Simulation summary

* the reaction MoOI3* → MoI3* + O* on Si-terminated hexagonal MoSi2(10-11): r2SCAN+rVV10//rev-vdW-DF2 (remark: this method puts whole depositions too far uphill; the surface itself rearranges) reaction energy with each species adsorbed separately -0.37 eV